First-principles data

compound, space group, system, functional, result
Bi₂Sb₂S₃Te₃, "C2/m, no. 12", "2D sheet, 1 layer", PBE+D3(BJ), hole conductivity effective mass (directional harmonic mean) 0.769 m_0
HfZrSi2, P21/m, "(010) surface, 7.6 Å film", DFT (PBE), average nearest-neighbour interatomic distance 2.554 angstrom; slab thickness between the outermost nuclei 5.832 angstrom; shortest interatomic distance 2.417 angstrom
Li₂TaNbO₆, "R3, no. 146", "neutral Nb vacancy (V_Nb), 40-atom cell", DFT (PBEsol), total spin moment per cell 5 μ_B; largest single-site spin moment (m_max) 0.818 μ_B
SO₆I₂, "C2/c, no. 15", -, PBE+D3(BJ), length of lattice vector a 15.29 angstrom; unit-cell edge length b 4.711 angstrom; c-axis length 9.909 angstrom; crystal density 4.275 g cm⁻³; average nearest-neighbour interatomic distance 1.716 angstrom; lattice angle β of the conventional cell 123.7 degrees